{"formula": "NiNd₂P₂", "sg": "Cmc2₁", "xc": "GGA-PBE", "cell volume per atom [Å^3/atom]": 21.4}
{"formula": "MoW₃Se₁₂", "sg": "P4", "xc": "GGA-PBEsol", "cell volume per atom [Å^3/atom]": 28.3}